Computed values

With r2SCAN+D3(BJ), we obtain for C6NH6Br3 [P21/m] (-1% biaxial strain in the (001) plane) a lattice parameter a of 8.208 Å, a lattice constant b of 6.431 Å, a unit-cell edge length c of 8.542 Å, a density of 2.547 g/cm3, an average nearest-neighbor distance of 1.299 Å and a minimum distance from H to its nearest neighbors of 1.036 Å.